formula	symmetry	system	theory	CBM depth below vacuum [eV]
(100)-oriented orthorhombic Cd2OSe surface	Cmc21	3.7 Å thick film	HSE	3.68
ordered GaTe0.5Se0.5	-	2D slab	HISS	3.66